Simulation summary

Q: What does optB88-vdW//rev-vdW-DF2 give for the reaction Ru(Me-amd)2(CO)2* + O* → Ru(Me-amd)(CO)2* + CH3NC(CH3)(O)NCH3* on Ru(10-15) precovered with 5.9 O per nm² (1.69 nm² cell, Me-amd: N,N'-dimethylacetamidinate) (remark: the same calculation in rev-vdW-DF2 missed its lab check on clean surfaces' barriers; the layer rearranges into a higher form than its reference, and a lower one may exist; the search may have missed a lower arrangement of the layer; the path's real top is probably higher; only an estimate, as no saddle converged)?
A: The E_act vs. separately adsorbed reactants is 1.42 eV.